Computed values

| compound | case | method | remark | computed doped-minus-undoped band gap difference using the host-like band edges [eV] |
|---|---|---|---|---|
| F-43m GaAs host with silicon incorporated at 1.56% of the arsenic lattice positions (3.4×10²⁰ cm⁻³) | periodic dopants in the neutral charge state, lattice vectors of the r2SCAN-relaxed undoped host, spin-orbit effects omitted | r²SCAN | the same calculation in HSE06 missed its lab check | -0.018 |
| SiGe (F-43m) with Ga on 1.56% of the Ge sites (3.7×10²⁰ cm⁻³) | ordered alloy, periodic array of neutral dopants, at the undoped r2SCAN lattice, no spin-orbit coupling | r²SCAN | the same calculation in HSE06 missed its lab check | -0.035 |